indium antimonide (space group Immm) was studied in PET-OMat-S (machine-learned potential), where its B0 equals 46 GPa. When InSb (zincblende, F-43m) is measured, the bulk modulus is 46.5 GPa (ultrasonic). Hf3MoN2 (space group Cc) was studied in PET-OMat-S (machine-learned potential), where its B0 equals 202 GPa.